Simulation summary

We ran r2SCAN + SOC on holes in HfNCl (R-3m) and found that its thermopower S with 1e+18 carriers/cm³ at 900 K is 668 uV/K, its thermopower S with 1e+19 carriers/cm³ at 900 K is 471 uV/K, its thermopower S with 1e+20 carriers/cm³ at 900 K is 278 uV/K and its thermopower S with 1e+21 carriers/cm³ at 900 K is 125 uV/K.